When Al1 In1 P1 Sb1 [Pmm2, no. 25] is calculated with DFT-r2SCAN, the crystal density is 4.504 g/cm^3, the average nearest-neighbor distance is 2.568 angstrom, the a-axis lattice constant is 4.235 angstrom, the b is 4.267 angstrom, the unit-cell edge length c is 12.02 angstrom and the average nearest-neighbor distance at the 4-coordinate Al site is 2.498 angstrom. We ran DFT-r2SCAN on As1 B1 Ga3 P3 [Amm2, no. 38] and found that its crystal density is 4.342 g/cm^3, its average nearest-neighbor distance is 2.185 angstrom, its a-axis lattice constant is 3.740 angstrom, its b is 7.459 angstrom, its unit-cell edge length c is 10.63 angstrom and its average nearest-neighbor distance at the 4-coordinate As site is 2.346 angstrom. When β-cristobalite-type GeO2 [I-42d, no. 122] is calculated with DFT-r2SCAN, the crystal density is 3.604 g/cm^3, the average nearest-neighbor distance is 1.748 angstrom, the a-axis lattice constant is 5.059 angstrom, the unit-cell edge length c is 7.534 angstrom and the average distance between Ge and its 4 nearest neighbours is 1.748 angstrom. In the lab, GeO2 (phase not stated) shows a density of 4.228 g/cm³ (298 K). When Al4 As1 N3 [P3m1, no. 156] (pressure: 3 GPa) is calculated with DFT-r2SCAN, the crystal density is 3.572 g/cm^3, the average nearest-neighbor distance is 1.944 angstrom and the average nearest-neighbor distance at the 4-coordinate As site is 2.897 angstrom. When F6 K1 Rb1 Zn2 [Fm-3m, no. 225] is calculated with DFT-r2SCAN, the crystal density is 4.507 g/cm^3, the average nearest-neighbor distance is 2.210 angstrom, the a-axis lattice constant is 8.165 angstrom, the average distance between K and its 12 nearest neighbours is 2.887 angstrom and the average distance between Rb and its 12 nearest neighbours is 2.887 angstrom. When Ca1 Mg1 S2 [R-3m, no. 166] is calculated with DFT-r2SCAN, the crystal density is 2.634 g/cm^3, the average nearest-neighbor distance is 2.690 angstrom, the a-axis lattice constant is 3.855 angstrom, the unit-cell edge length c is 18.88 angstrom and the average nearest-neighbor distance at the 6-coordinate Mg site is 2.652 angstrom. When Au2 S1 Se3 Sn1 Zn1 [Cm, no. 8] is calculated with DFT-r2SCAN, the crystal density is 7.003 g/cm^3, the average nearest-neighbor distance is 2.432 angstrom, the a-axis lattice constant is 8.019 angstrom, the b is 8.153 angstrom, the unit-cell edge length c is 7.272 angstrom and the interaxial angle β in the conventional cell is 122.3 degrees. When C1 Nb1 Zr2 [P-6m2, no. 187] is calculated with DFT-r2SCAN, the crystal density is 6.809 g/cm^3, the average nearest-neighbor distance is 2.474 angstrom, the a-axis lattice constant is 3.203 angstrom, the unit-cell edge length c is 15.77 angstrom and the average nearest-neighbor distance at the 3-coordinate Nb site is 2.206 angstrom.